First-principles data

formula & space group & case & method & remark & E_surf [J m⁻²] \\
\hline
MgSbSe2I (100) & C2/m, no. 12 & slab thickness = 13.2 Å & r²SCAN & - & 0.18 \\
ScAlGe & Cmcm & (010) surface, 9.8 Å film & r²SCAN & - & 1.36 \\
Cs2GeCl4Br2 (101) & I4/mmm, no. 139 & slab thickness = 11.9 Å & AM05 & - & 0.08 \\
actinium gallium fluoride AcGaF6 & R-3m, no. 166 & (11-20) slab, slab thickness = 3.6 Å & r²SCAN & - & 0.52 \\
VNi2Al & P4/mmm & (110) surface, 9.3 Å film & PET-OMat-S (machine-learned potential) & - & 2.14 \\
FePt2 intermetallic & P-62m, no. 189 & (10-10) slab, slab thickness = 19.1 Å & PBEsol & - & 2.07 \\
hafnium copper silicide Hf3Cu4Si2 & P-62m, no. 189 & (10-10) slab, slab thickness = 5.4 Å & r²SCAN+SOC & doubtful: it includes the strain energy of another functional's geometry & 2.45 \\
Al2AsBi & I-42d & (110) surface, 10.6 Å film & HSE06 & - & 0.59 \\
ScGe (scandium monogermanide) & Pnma, no. 62 & (001) slab, slab thickness = 5.4 Å & PET-MAD-S 1.6 (machine-learned potential) & - & 1.65 \\
strontium platinum germanide Sr3Pt4Ge2 & C2/m, no. 12 & (001) slab, slab thickness = 8.5 Å & PBEsol & - & 0.90 \\
Ba2CaCu2ZnO6 (101) & P4/mmm, no. 123 & slab thickness = 11.0 Å & PBEsol & - & 0.73 \\
CaPdCd intermetallic & Pnma, no. 62 & (001) slab, slab thickness = 8.4 Å & PBEsol & - & 1.02 \\